Computed values

Q: What does RPBE//rev-vdW-DF2 give for the reaction Mo((CH3)3CN)2(HN(CH3)2)(NH)* → Mo((CH3)3CN)2(NH)* + HN(CH3)2* on Mo/N-terminated β-Mo2N(001) (remark: this method puts whole depositions too far uphill)?
A: The reaction energy (each species adsorbed separately) is -0.95 eV.

Q: What does ωB97M-V//r2SCAN+rVV10 give for the reaction O-H* + O-Sn(OMe)3* → (O)2Sn(OMe)2* + MeOH (later ligand exchange; following O-H* + Sn(OMe)4 → O-Sn(OMe)3* + MeOH; the grafted Sn is bonded to one O and one OH of the surface) on hydroxylated rutile SnO2(110) with 4.7 on-top OH and 4.7 bridging OH per square nanometre (surface cell area 1.29 nm²) (remark: not checked against measurements; sensitive to the slab's thickness; the starting surface has a lower form)?
A: The reaction energy (to the separated products) is 0.96 eV, the reaction energy (to the separated products, at the best site found) is 0.94 eV, the reaction energy (to the adsorbed products, before desorption) is 0.14 eV and the desorption energy of the gaseous product is 0.82 eV.

Task: estimate the rev-vdW-DF2 result for WOF* → WF* + O* on F-precovered, Si-terminated tetragonal WSi2(112) (9.6 F/nm²) (1.24 nm² surface supercell) (remark: this method puts whole depositions too far uphill; the surface itself rearranges; the layer rearranges into a higher form than its reference, and a lower one may exist; may include a further rebuilding of the surface).
Answer: reaction energy (each species adsorbed separately) 0.19 eV

Q: What does rev-vdW-DF2 give for the reaction Zr(CH2)(CH3)Cp2* → Zr(CH3)Cp2* + CH2* on Si-terminated ZrSi2(021) (axes c < a < b) (remark: this method puts whole depositions too far uphill)?
A: The reaction energy (each species adsorbed separately) is -0.02 eV.

Q: What does rev-vdW-DF2//r2SCAN+rVV10 give for the reaction O-H* + O-ZnEt* → (O)2Zn* + C2H6 (later ligand exchange; following O-H* + ZnEt2 → O-ZnEt* + C2H6; the grafted Zn is bonded to two O and one OH of the surface) on hydroxylated monoclinic HfO2(001) surface bearing 7.6 bridging OH per nm² (1.06 nm² surface cell) (remark: not checked against measurements)?
A: The reaction energy (to the separated products) is 1.13 eV and the reaction energy (to the separated products, at the best site found) is 0.65 eV.

Task: estimate the optB88-vdW//rev-vdW-DF2 result for the elementary step CCHCHCHCHC* + O* → CCHCHCHCC* + OH* on Ir(100) (remark: not checked against measurements).
Answer: reaction energy (each species adsorbed separately) -0.35 eV

Task: estimate the RPBE//r2SCAN+rVV10 result for the etch step ClF3(g) → Cl (on 3 Ni) + 3 F (each on 3 Ni) (ClF3 breaking its Cl-F bond) on clean Ni(111) surface (surface unit cell of 0.83 nm²) (remark: not checked against measurements).
Answer: reaction energy (from the separated reactants to the product) -7.05 eV

Task: estimate the RPBE//r2SCAN+rVV10 result for the reaction NH2* + H2S → SH* + NH3 (surface group's replacement) on amorphous Si2N2O with 1.7 NH2, 3.4 OH and 3.4 NH per nm² (1.18 nm² surface cell) (remark: not checked against measurements; its edge-sharing tetrahedra may be unusually reactive; one patch of a glass that a learned potential made; the by-product is still bonded).
Answer: reaction energy (from the separated reactants to the adsorbed products, before desorption) 0.60 eV and desorption energy of the gaseous product -0.58 eV

Q: What does PBE0-D3(BJ) on r2SCAN+rVV10 geometries give for the reaction Si-Si + CH3OH → Si-OCH3 + H-Si of one molecule with one Si-Si bond in a-Si:H with 10 at.% H (H12Si108 model) (one scissile bond of 2.47 Å, chosen for a low-energy TS, Si under attack linked to 4 Si, leaving-group Si linked to 4 Si at 102°, 104° and 135° to the scissile bond) (remark: the same calculation in r2SCAN+rVV10 missed its lab check on reaction energies; a learned potential made the glass; some cells of the glass have a lower form)?
A: The reaction energy (from the free gas and the empty glass, negative if favourable) is -0.44 eV.

Task: estimate the r2SCAN on r2SCAN+rVV10 geometries result for the reaction Mg-O + HF → Mg-F + H-O of one molecule with one Mg-O bond in MgAl2O4 glass (at one 1.96 Å bond chosen for a low-lying TS, where the attacked Mg has 5 O neighbors and the leaving O has 2 Al and 1 Mg, at 109° and 133° to the bond) (remark: the same calculation in r2SCAN+rVV10 missed its lab check on reaction energies; a learned potential made the glass; other bonds change too; the search is unsure in glasses with a metal; the attacked bond doesn't fully break).
Answer: reaction energy (from the free gas and the empty glass, negative if favourable) -0.60 eV

Q: What does r2SCAN+rVV10//rev-vdW-DF2 give for the reaction W(C6H6)2* → W(cyclo[CCHCHCHCHCH])(C6H6)* + H* on W(110) (remark: this method puts whole depositions too far uphill; an adsorbate's ring lies on the surface, and has nearly left its metal)?
A: The reaction energy (each species adsorbed separately) is -5.17 eV.

Task: estimate the rev-vdW-DF2 result for Hf(NH3)Cl3(ads) → Hf(NH3)Cl2(ads) + Cl(ads) on HfN(100) with mixed Hf/N termination (remark: this method puts whole depositions too far uphill).
Answer: reaction energy (each species adsorbed separately) 0.07 eV

Task: estimate the RPBE//r2SCAN+rVV10 result for the ligand transfer Cl* + Hdmae → dmae* + HCl (dmae = 2-dimethylaminoethoxide), which hands dmae to a top Mg atom (originally bonded to 5 Cl) on MgCl2(10-14) facet (surface unit cell of 1.56 nm²) (remark: not checked against measurements; the product has a lower form).
Answer: reaction energy (from the separated reactants to the separated products) 0.20 eV and desorption energy of the gaseous product -0.03 eV

Q: What does RPBE//rev-vdW-DF2 give for the reaction SiHCl3* → SiCl3* + H* on Ni-terminated δ-Ni2Si(100) (axes b < a < c) precovered with 13.4 Si per nm² (1.05 nm² cell) (remark: not checked against measurements; the surface itself rearranges)?
A: The reaction energy (each species adsorbed separately) is -1.27 eV.

Task: estimate the optB88-vdW//rev-vdW-DF2 result for the reaction MoH2Cp2* + H* → MoH2(Cp)* + CpH* on Mo(111) (remark: this method puts whole depositions too far uphill; an adsorbate's ring lies on the surface, and has nearly left its metal).
Answer: reaction energy (each species adsorbed separately) 0.07 eV

Task: estimate the r2SCAN+rVV10//rev-vdW-DF2 result for the reaction Ru(dmpd)2* + H* → Ru(dmpd)* + Hdmpd* on Ru(10-11) (Hdmpd: 2,4-dimethyl-1,3-pentadiene, dmpd: 2,4-dimethylpentadienyl) (remark: this method puts whole depositions too far uphill).
Answer: reaction energy (each species adsorbed separately) -3.50 eV

Q: What does optB88-vdW//rev-vdW-DF2 give for CH3O(ads) → CH3(ads) + O(ads) on RuAl(110) with mixed Al/Ru termination (remark: not checked against measurements)?
A: The reaction energy (each species adsorbed separately) is -0.57 eV.

Q: What does r2SCAN+rVV10//rev-vdW-DF2 give for the reaction CHCHCCHCHCHC* → CHCCHCHCHC* + CH* on Ni/Si-terminated NiSi(010) (axes b < a < c) (remark: not checked against measurements; the surface itself rearranges)?
A: The reaction energy (each species adsorbed separately) is 0.35 eV.

Q: What does r2SCAN+rVV10//rev-vdW-DF2 give for the reaction Hf(MeCp)2* + H* → Hf(MeCp)* + MeCpH* on Si-terminated HfSi(210) (axes b < c < a) (MeCpH: 1-methylcyclopentadiene) (remark: this method puts whole depositions too far uphill)?
A: The reaction energy (each species adsorbed separately) is 0.60 eV.

Q: What does HSE06-D3(BJ)//r2SCAN+rVV10 give for the etch step (*Si)3CH + NF2(g) → (*Si)3C• + NHF2(g) (NF2• taking H) on 4H-SiC(000-1), with one H on each top C atom (0.98 nm² cell) (remark: not checked against measurements; on the hexagonally stacked one of this polytype's two terraces)?
A: The reaction energy (from the separated reactants to the separated products) is 1.14 eV.

Q: What does optB88-vdW//rev-vdW-DF2 give for the dissociation of adsorbed SiH3CH3 into adsorbed CH3 and SiH3 on the Co/Si-terminated CoSi(100) surface bearing 1.9 cyclopentadienyl (Cp) per nm² (1.56 nm² surface supercell) (remark: not checked against measurements; it may split as it lands)?
A: The reaction energy (each species adsorbed separately) is 0.03 eV.

Task: estimate the RPBE//r2SCAN+rVV10 result for the reaction O-H* + O-SiMe2Cl* → (O)2SiMe2* + HCl (later ligand exchange; following O-H* + SiMe2Cl2 → O-SiMe2Cl* + HCl; the grafted Si is bonded to one O of the surface) on a-SiO2 surface, OH coverage 4.1 nm⁻² (surface cell area 1.45 nm²) (remark: not checked against measurements; one patch of a glass that a learned potential made).
Answer: reaction energy (to the separated products) 0.36 eV, reaction energy (to the adsorbed products, before desorption) 0.24 eV and desorption energy of the gaseous product 0.12 eV

Q: What does rev-vdW-DF2 give for the reaction Si2H6* → SiH3SiH2* + H* on Si-terminated Mo3Si(110) precovered with 3.7 PF3 per nm² (1.35 nm² cell) (remark: not checked against measurements; the layer rearranges into a higher form than its reference, and a lower one may exist)?
A: The reaction energy (each species adsorbed separately) is -0.55 eV.

Q: What does HSE06-D3(BJ)//r2SCAN+rVV10 give for the etch step *Ga + *OH + HF(g) + HF(g) → *Ga-F + HF(g) + H2O(g) (HF turning OH into H2O, with a second HF as the proton's relay) on GaN(0001) with OH (θ = 0.75) and H2O (θ = 0.25) coadsorbed on separate surface Ga atoms (surface unit cell of 1.05 nm²) (remark: not checked against measurements; the polar slab has an unscreened field; the surface is metastable, as it has a lower form)?
A: The reaction energy (from the separated reactants to the separated products) is -0.25 eV, the reaction energy (from the separated reactants to the separated products, at the best site found) is -0.32 eV, the reaction energy (from the separated reactants to the adsorbed products, before desorption) is -1.08 eV and the desorption energy of both gaseous products is 0.83 eV.

Q: What does r2SCAN+rVV10//rev-vdW-DF2 give for ZrBr2* dissociation to ZrBr* + Br* on the (110) face of Al-terminated D0₂₃ (ZrAl3-type) ZrAl3 (remark: this method puts whole depositions too far uphill)?
A: The reaction energy (each species adsorbed separately) is 0.10 eV.

Q: What does rev-vdW-DF2 give for the reaction COOH* → CO* + OH* on Al-terminated Ni2Al3(10-11) (remark: not checked against measurements)?
A: The reaction energy (each species adsorbed separately) is -0.99 eV.

Task: estimate the RPBE//rev-vdW-DF2 result for the reaction Al(CH3)3I* → Al(CH3)2I* + CH3* on Al/Cu-terminated η2-CuAl(001) (axes b < c < a) (remark: this method puts whole depositions too far uphill).
Answer: reaction energy (each species adsorbed separately) -0.60 eV

Q: What does rev-vdW-DF2 give for the reaction NH* → H* + N* on Al/Co-terminated CoAl(110) precovered with 6.6 Al(CH3) per nm² (0.91 nm² surface supercell) (remark: not checked against measurements; an adsorbed state may be short-lived)?
A: The reaction energy (each species adsorbed separately) is 0.38 eV.

Q: What does r2SCAN+rVV10//rev-vdW-DF2 give for the reaction Ti(cyclo[CCHCHCHCH])(CH3)2(Cp)* → Ti(CH3)2(Cp)* + cyclo[CCHCHCHCH]* on Si/Ti-terminated Ti5Si3(0001) (remark: this method puts whole depositions too far uphill; run without spin, with rev-vdW-DF2's change with spin added; the program warned about an electronic state; an adsorbate's ring lies on the surface, and has nearly left its metal)?
A: The reaction energy (each species adsorbed separately) is -1.90 eV.

Q: What does rev-vdW-DF2 give for bond scission in SiHCl3* yielding SiHCl2* + Cl* on TiSi2(111) (Strukturbericht C54, Si-terminated, 8.8 preadsorbed Si* per nm²) (1.36 nm² surface supercell) (remark: not checked against measurements)?
A: The reaction energy (each species adsorbed separately) is -0.48 eV.

Q: What does rev-vdW-DF2 give for the H-transfer step from adsorbed HCN to the Rh(100) surface, HCN* → CN* + H* (remark: not checked against measurements)?
A: The reaction energy (each species adsorbed separately) is -0.09 eV.

Task: estimate the optB88-vdW//rev-vdW-DF2 result for dissociation of adsorbed SiIN(CH3)2 into adsorbed N(CH3)2 and SiI on the (110) surface of tetragonal MoSi2, Mo/Si-terminated (remark: not checked against measurements; an adsorbate has partly split).
Answer: reaction energy (each species adsorbed separately) 0.34 eV